HSE06 hybrid DFT run on Cd2La (space group #227) finished: density of electronic states g(E) within roughly 0.2 eV on either side of the Fermi level = 0.501 states/eV per atom
PET-OMAD-S (machine-learned potential) run on YHfB4 (space group #47) finished: enthalpy of formation = -0.8 eV atom⁻¹
HSE06 hybrid DFT run on TaSnK2O6 (space group #225) finished: average volume per atom = 13 A^3/atom
Stillinger-Weber (force field) run on Cd4Zn2Se5Te (space group P3m1), at 0.5 GPa finished: average volume per atom = 27 A^3/atom